{"formula": "amorphous InGaZnO4 of low density (4.75 g/cm³)", "case": "In atom (neighbours O at 2.09, 2.10, 2.14, 2.21 and 2.22 Å; nearest metal Ga at 2.99 Å; 3.76 Å from the defect) at an O vacancy with one H 3.1 Å away (charge 0; as H on metal; the missing O was bonded to 1 In, 1 Ga and 1 Zn; the metals nearest to the vacant site are In at 1.7 Å, Zn at 2.2 Å, Zn at 3.2 Å, In at 3.4 Å and Ga at 3.4 Å)", "xc": "HSE06 on r2SCAN geometries", "remark": "not checked against measurements; a learned potential made the glass; this method's Ga and In couplings were 30 to 70% too small in two measured radicals; the isotropic part lacks core polarization; this form is never the stable one in HSE06", "isotropic hyperfine constant A_iso of ¹¹⁵In [MHz]": 106, "¹¹⁵In HFCC (smallest-magnitude principal component) [MHz]": 103, "¹¹⁵In hyperfine interaction along the principal axis of second-strongest coupling [MHz]": 104, "principal value of A(¹¹⁵In) with the largest magnitude [MHz]": 112}
{"formula": "amorphous indium gallium zinc oxide with an atomic ratio of In:Ga:Zn = 1:2:1", "case": "In atom (neighbours O at 2.16, 2.20, 2.22, 2.23 and 2.26 Å; H at 2.34 Å; nearest metal Zn at 3.14 Å; 1.89 Å from the defect) at an O vacancy holding one H (charge 0; as H on metal; the missing O was bonded to 1 In, 2 Ga and 1 Zn; nearest metals Ga at 1.8 Å, In at 1.9 Å, Zn at 2.6 Å, Ga at 2.6 Å and In at 3.6 Å)", "xc": "r²SCAN", "remark": "not checked against measurements; a learned potential made the glass; this method's Ga and In couplings were 30 to 70% too small in two measured radicals; the isotropic part lacks core polarization; this form is never the stable one in HSE06", "isotropic hyperfine constant A_iso of ¹¹⁵In [MHz]": 1091, "¹¹⁵In HFCC (smallest-magnitude principal component) [MHz]": 1048, "¹¹⁵In hyperfine interaction along the principal axis of second-strongest coupling [MHz]": 1049, "principal value of A(¹¹⁵In) with the largest magnitude [MHz]": 1176}
{"formula": "amorphous indium gallium zinc oxide with an atomic ratio of In:Ga:Zn = 10:1:1", "case": "In atom (neighbours O at 1.98, 1.99, 2.08 and 2.10 Å; nearest metal In at 3.20 Å; 5.45 Å from the defect) at an O vacancy holding one H (charge 0; as H on metal; the missing O was bonded to 2 In and 1 Ga; nearest metals Ga at 2.1 Å, In at 2.4 Å, In at 2.8 Å, In at 3.2 Å and In at 3.5 Å)", "xc": "HSE06 on r2SCAN geometries", "remark": "not checked against measurements; a learned potential made the glass; it may ionize in a larger cell; this method's Ga and In couplings were 30 to 70% too small in two measured radicals; the isotropic part lacks core polarization; this form is never the stable one in HSE06", "isotropic hyperfine constant A_iso of ¹¹⁵In [MHz]": 105, "¹¹⁵In HFCC (smallest-magnitude principal component) [MHz]": 102, "¹¹⁵In hyperfine interaction along the principal axis of second-strongest coupling [MHz]": 103, "principal value of A(¹¹⁵In) with the largest magnitude [MHz]": 110}
{"formula": "amorphous indium gallium zinc oxide with an atomic ratio of In:Ga:Zn = 1:3:2", "case": "In atom (neighbours O at 2.10, 2.12, 2.15 and 2.21 Å; H at 1.80 Å; nearest metal Zn at 3.03 Å; 1.8 Å from the defect) at an O vacancy with one H 2.4 Å away (charge 0; as H on metal; the missing O was bonded to 2 In, 1 Ga and 1 Zn; the metals nearest to the vacant site are In at 2.0 Å, In at 2.1 Å, Ga at 2.2 Å, Zn at 2.5 Å and Zn at 3.6 Å)", "xc": "HSE06 on r2SCAN geometries", "remark": "not checked against measurements; a learned potential made the glass; this method's Ga and In couplings were 30 to 70% too small in two measured radicals; the isotropic part lacks core polarization; this form is never the stable one in HSE06", "isotropic hyperfine constant A_iso of ¹¹⁵In [MHz]": 90.0, "¹¹⁵In HFCC (smallest-magnitude principal component) [MHz]": 83.0, "¹¹⁵In hyperfine interaction along the principal axis of second-strongest coupling [MHz]": 84.0, "principal value of A(¹¹⁵In) with the largest magnitude [MHz]": 104}
{"formula": "amorphous indium gallium zinc oxide with an atomic ratio of In:Ga:Zn = 1:1:2", "case": "In atom (neighbours O at 2.10, 2.12, 2.23, 2.24 and 2.26 Å; nearest metal Ga at 3.11 Å; 1.98 Å from the defect) at an O vacancy with one H 3.6 Å away (charge 0; as H on metal; the missing O was bonded to 1 In, 1 Ga and 2 Zn; the metals nearest to the vacant site are In at 2.0 Å, In at 2.0 Å, Zn at 2.1 Å, Ga at 2.6 Å and Zn at 3.3 Å)", "xc": "r²SCAN", "remark": "not checked against measurements; a learned potential made the glass; it may ionize in a larger cell; this method's Ga and In couplings were 30 to 70% too small in two measured radicals; the isotropic part lacks core polarization; this form is never the stable one in HSE06", "isotropic hyperfine constant A_iso of ¹¹⁵In [MHz]": 1349, "¹¹⁵In HFCC (smallest-magnitude principal component) [MHz]": 1310, "¹¹⁵In hyperfine interaction along the principal axis of second-strongest coupling [MHz]": 1318, "principal value of A(¹¹⁵In) with the largest magnitude [MHz]": 1419}
{"formula": "a-InGaO (In:Ga = 1:1)", "case": "In atom (neighbours O at 2.08, 2.10, 2.13 and 2.23 Å; H at 1.89 Å; nearest metal In at 3.15 Å; 1.89 Å from the defect) at an O vacancy holding one H (charge 0; as H on metal; the missing O was bonded to 2 In and 1 Ga; nearest metals Ga at 2.0 Å, In at 2.0 Å, In at 2.1 Å, In at 3.7 Å and Ga at 3.7 Å)", "xc": "r²SCAN", "remark": "not checked against measurements; a learned potential made the glass; it may ionize in a larger cell; this method's Ga and In couplings were 30 to 70% too small in two measured radicals; the isotropic part lacks core polarization; this form is never the stable one in HSE06", "isotropic hyperfine constant A_iso of ¹¹⁵In [MHz]": -81.0, "¹¹⁵In HFCC (smallest-magnitude principal component) [MHz]": -54.0, "¹¹⁵In hyperfine interaction along the principal axis of second-strongest coupling [MHz]": -92.0, "principal value of A(¹¹⁵In) with the largest magnitude [MHz]": -96.0}